crystal  case  functional  shortest bond length between an N atom of the adsorbate and an Ir atom of the surface [Å]  largest adsorption-induced change in C-N bond length [Å]  largest adsorption-induced change in C-H bond length [Å]
HNEtMe adsorbed on bare Ir(111)  0.98 intact molecules per nm²  r2SCAN+rVV10  2.19  0.039  -0.014